DFT results

r²SCAN+rVV10 predicts that the reaction Ge-S + H2O → Ge-OH + H-S of one molecule with one Ge-S bond in amorphous phase of GeS<sub>2</sub> (at one 2.15 Å bond picked for a low transition state, with the attacked Ge bonded to 3 S, and the leaving S to 2 Ge at an angle of 105° to the bond, with the molecule beside it, before it reacts) (remark: a learned potential made the glass) has a net charge on the attacked Ge by Bader partitioning of 1.58 e, an atoms-in-molecules (AIM) net charge of the leaving sulfur of -0.68 e, a partial charge (Bader) on the molecule's O of -1.29 e and a partial charge (Bader) on the transferred H of 0.66 e. r²SCAN+rVV10 predicts that the reaction Ge-O + H2O → Ge-OH + H-O of one molecule with one Ge-O bond in amorphous phase of GeO<sub>2</sub> (at one 1.75 Å bond picked as typical, with the attacked Ge bonded to 4 O, and the leaving O to 2 Ge at an angle of 122° to the bond, with the molecule beside it, before it reacts) (remark: a learned potential made the glass; other bonds change too) has a net charge on the attacked Ge by Bader partitioning of 2.48 e, an atoms-in-molecules (AIM) net charge of the leaving oxygen of -1.25 e, a partial charge (Bader) on the molecule's O of -1.27 e and a partial charge (Bader) on the transferred H of 0.66 e.